First-principles data

formula, symmetry, theory, shear modulus [GPa], Young's modulus [GPa], Poisson ratio, density [g/cm³], hydrostatic bulk modulus [GPa], universal anisotropy index
CaCeN2, R-3m, r2SCAN, 72.2, 183, 0.27, 5.51, 131, 0.34
TiHfGe, I4/mmm, r2SCAN, 78.3, 198, 0.26, 9.33, 137, 1.3
Ir₂Mg₉Sr, I4₁/amd, r2SCAN, 28.9, 73.3, 0.27, 4.45, 52.4, 0.09
MnCr₃Hf₂, C2/m, r2SCAN, 74.1, 178, 0.20, 9.85, 99.1, 0.14
ScGeTe3, P21/m, r²SCAN+rVV10, 8.2, 22.9, 0.40, 5.69, 38.3, 11
Pd₃Sc₂Si, P6₃/mmc, r2SCAN, 62.2, 164, 0.32, 7.37, 148, 0.79
Fe4Pt5Ga, P4/mmm, r2SCAN, 82.3, 219, 0.33, 15, 215, 0.64
VW2MnB4, Pmm2, r2SCAN, 215, 521, 0.21, 11.2, 301, 0.08
In₃PdRh₂Mg₃, P6̄2m, r2SCAN, 39.9, 106, 0.33, 7.62, 101, 0.08
SnZnTl₂Te₄, I4̄2m, r²SCAN+rVV10, 16.1, 40.5, 0.26, 7.26, 27.7, 0.22
SnMg, R3̄m, r2SCAN, 23.5, 60.8, 0.29, 4.95, 48.4, 1.1
Ba2Zn, I4/mmm, r²SCAN+rVV10, 9.5, 23.8, 0.25, 4.44, 15.4, 0.49